| Crystal | Symmetry | Functional | Computed band-gap energy [eV] | expt. |
|---|---|---|---|---|
| SiO2 | P212121 | LDA | 5.75 | SiO2 (amorphous, fused silica): band gap 8.9 eV |